{"compound": "SrAlSi", "space_group": "P6̄m2, no. 187", "system": "In_Al center, 1 in 8", "method": "DFT-LDA", "remark": "doubtful: it includes the strain energy of another functional's geometry", "substitutional energy [eV]": 0.19}
{"compound": "Al₃P₂As", "space_group": "P3m1, no. 156", "system": "Se_P center (site 4 of 4), 1 in 16", "method": "DFT (PBE)", "substitutional energy [eV]": 0.77}